DFT results

When OsPd₈ in #139 is calculated with HSE06 (remark: doubtful), the volume is 15.0 Å³/atom. We ran r²SCAN+D3(BJ) on C₅H₄N₂Se₂ in #11 and found that its mean distance from the Se site to its first shell of neighbours is 1.869 Å. When C₄H₂₄F₁₂N₁₂Zr₂ in #2 is calculated with HSE06 (remark: doubtful: this method may have relaxed the cell to another structure than the given one), the volume is 11.4 Å³/atom. When AuCoO2 in P63/mmc is calculated with HSE06 (remark: doubtful: two programs disagree under PBEsol), the lattice constant c is 12.07 Å, the shortest distance from Au to its first shell of neighbours is 2.080 Å and the longest distance from Au to its first shell of neighbours is 2.080 Å.